Crystal, Space group, System, Theory, Remark, "Log10 of the equilibrium pairing constant (the pairs' concentration over the product of the lone atoms', all per host atom, in dilute solution at 100 °C)", "Log10 of the equilibrium pairing constant (the pairs' concentration over the product of the lone atoms', all per host atom, in dilute solution at 400 °C)"
molybdenum (Mo), "Im-3m, No. 229", "substitutional-interstitial Si-N pair (Si on the Mo site), 108-site supercell", DFT (r2SCAN), "not checked against measurements; the interaction reaches far, so further shells and periodic images may matter; only an order of magnitude, with no vibrational entropy", 9.9, 5.6
copper (Cu), "Fm-3m, No. 225", "interstitial N paired with V substituting for Cu, 108-site supercell", PBEsol on rescaled r²SCAN geometries, "not checked against measurements; only an order of magnitude, with no vibrational entropy", 22.1, 12.6